At the r2SCAN meta-GGA level, Ta2NbAlB8 in P6/mmm shows a volume of 9 Å³ per atom.
According to r²SCAN+rVV10, KAg₂NbSe₄ in Ama2 has a volume of 29 Å³ per atom.
At the r²SCAN+rVV10 level, Cd5Al2Te8 in I-4m2 shows a formation energy of -0.5 eV per atom.
According to r2SCAN meta-GGA, Ca₂Rh₃P₃ in Immm has a volume of 17 Å³ per atom.
According to r2SCAN meta-GGA, Mn2Pd7Sn3 in I4/mmm has an energy of the cheapest swap of two unlike atoms of -0.16 eV.
At the r2SCAN meta-GGA level, Ti₂AgSi₂ in C2/m shows a volume of 16 Å³ per atom.
According to r2SCAN meta-GGA, PdPtGe₂ in P2₁/m has a bulk modulus of 145 GPa.
At the DFT (PBEsol) level, Ta₄MoAs₄ in I4/m shows a bulk modulus of 137 GPa.